{"compound": "cubic ZnS", "system": "substitutional vanadium impurity at the Zn site, total spin moment of 2 μB in the +1 charge state and 3 μB in the 0 charge state", "method": "DFT-r2SCAN", "remark": "such values missed their lab check", "FWHM at 0 K of the luminescence from electron capture by a centre of charge +1 [eV]": 0.25, "PL FWHM (0 K, hole capture, initial charge 0) [eV]": 0.25}
{"compound": "β-Si3N4", "space_group": "P63/m", "system": "Mg on Si's site next to Si on N's site, on the N site with 3 Si neighbours at a mean 1.73 Å, net spin 1 μB at charge +2 and 0 μB at charge +1, in a metastable form at charge +2", "method": "DFT-r2SCAN", "remark": "such values missed their lab check", "FWHM at 0 K of the luminescence from electron capture by a centre of charge +2 [eV]": 0.64}
{"compound": "4H-SiC", "system": "substitutional B impurity at the C site paired with a Si vacancy defect (BC–VSi), hk configuration, Si(h) and C(k) sites, total magnetic moment 0 μ_B for q = +3 and 1 μ_B for q = +2", "method": "DFT-HSE06", "remark": "it has rearranged away from the named sites; the spin is unsure; may be a broken-symmetry spin state; one charge is never the lowest (negative U); such values missed their lab check", "FWHM at 0 K of the luminescence from electron capture by a centre of charge +3 [eV]": 0.33}
{"compound": "alpha-Al₂O₃", "system": "substitutional Co impurity at the Al site (CoAl), total spin moment of 1 μB in the +1 charge state and 0 μB in the 0 charge state", "method": "DFT-r2SCAN", "remark": "such values missed their lab check", "FWHM at 0 K of the luminescence from electron capture by a centre of charge +1 [eV]": 0.68}
{"compound": "diamond cubic Si", "space_group": "Fd-3m", "system": "Au on Si's site next to interstitial vanadium (V, which isn't a vacancy), net spin 2 μB at charge 0 and 3 μB at charge -1", "method": "DFT-HSE06", "remark": "such values missed their lab check", "FWHM at 0 K of the luminescence from electron capture by a centre of charge 0 [eV]": 0.12, "PL FWHM (0 K, hole capture, initial charge -1) [eV]": 0.06}
{"compound": "monoclinic HfO2", "space_group": "P21/c", "system": "Nb on Hf's site next to interstitial H, net spin 1 μB at charge -1 and 2 μB at charge -2, in a metastable form at charge -1", "method": "DFT-HSE06", "remark": "the pair isn't bound at some charges; the host also self-traps holes; such values missed their lab check", "PL FWHM (0 K, hole capture, initial charge -2) [eV]": 0.55}
{"compound": "GaAs", "system": "substitutional Ag impurity at the Ga site (AgGa), total spin moment of 2 μB in the 0 charge state and 1 μB in the -1 charge state", "method": "DD-r2SCAN", "remark": "such values missed their lab check", "PL FWHM (0 K, hole capture, initial charge -1) [eV]": 0.08}
{"compound": "monoclinic ZrO₂", "system": "substitutional Ir impurity at the Zr site (IrZr), total spin moment of 1 μB in the 0 charge state and 0 μB in the -1 charge state", "method": "DFT-r2SCAN", "remark": "the host also self-traps holes; such values missed their lab check", "PL FWHM (0 K, hole capture, initial charge -1) [eV]": 0.47}
{"compound": "bixbyite In₂O₃", "space_group": "Ia3̄, no. 206", "system": "substitutional Sn impurity at the In site paired with an O vacancy defect (SnIn–VO), 6-fold O-coordinated In site, mean distance 2.19 Å, total magnetic moment 0 μB for q = +3 and 1 μB for q = +2", "method": "DFT-r2SCAN", "remark": "one charge is never the lowest (negative U); the pair isn't bound at some charges; the host also self-traps holes; such values missed their lab check", "PL FWHM (0 K, hole capture, initial charge +2) [eV]": 0.38}
{"compound": "HfZrO4", "space_group": "Pc", "system": "Cr on Hf's site, net spin 1 μB at charge +1 and 2 μB at charge 0", "method": "DFT-HSE06", "remark": "such values missed their lab check", "FWHM at 0 K of the luminescence from electron capture by a centre of charge +1 [eV]": 0.55}
{"compound": "GaN", "system": "substitutional O impurity at the N site paired with the H interstitial (O_N–Hᵢ), total magnetization (μB): 1 for q = +1, 0 for q = 0, metastable minimum for q = +1", "method": "DFT-r2SCAN", "remark": "one charge is never the lowest (negative U); the pair isn't bound at some charges; such values missed their lab check", "FWHM at 0 K of the luminescence from electron capture by a centre of charge +1 [eV]": 0.53}
{"compound": "BN", "space_group": "F4̄3m, no. 216", "system": "native N interstitial (Nᵢ), total spin moment of 1 μB in the 0 charge state and 0 μB in the -1 charge state", "method": "DFT-r2SCAN", "remark": "such values missed their lab check", "FWHM at 0 K of the luminescence from electron capture by a centre of charge 0 [eV]": 0.67}
{"compound": "alpha-quartz SiO₂", "space_group": "P3₂21, no. 154", "system": "substitutional P impurity at the Si site paired with a substitutional Sn impurity at the Si site (PSi–SnSi), total magnetization (μB): 1 for q = 0, 0 for q = -1, metastable minimum for q = -1", "method": "DFT-r2SCAN", "remark": "such values missed their lab check", "FWHM at 0 K of the luminescence from electron capture by a centre of charge 0 [eV]": 0.58, "PL FWHM (0 K, hole capture, initial charge -1) [eV]": 0.58}
{"compound": "diamond-cubic Ge", "space_group": "Fd-3m", "system": "In on Ge's site next to a vacancy of Ge, net spin 1 μB at charge 0 and 0 μB at charge -1", "method": "DFT-HSE06", "remark": "it has rearranged away from the named sites; a lower electronic state was found; the spin is unsure; depends on the cell's size; such values missed their lab check", "FWHM at 0 K of the luminescence from electron capture by a centre of charge 0 [eV]": 0.05, "PL FWHM (0 K, hole capture, initial charge -1) [eV]": 0.04}
{"compound": "AlN", "system": "substitutional Sb impurity at the N site (SbN), total spin moment of 3 μB in the +3 charge state and 2 μB in the +2 charge state", "method": "DFT-HSE06", "remark": "the spin is unsure; such values missed their lab check", "FWHM at 0 K of the luminescence from electron capture by a centre of charge +3 [eV]": 0.50}
{"compound": "monoclinic Ga₂O₃", "system": "substitutional Os impurity at the Ga site (OsGa), 6-fold O-coordinated Ga site, mean distance 2.00 Å, total magnetic moment 3 μB for q = +2 and 2 μB for q = +1", "method": "HISS", "remark": "the host also self-traps holes; such values missed their lab check", "PL FWHM (0 K, hole capture, initial charge +1) [eV]": 0.54}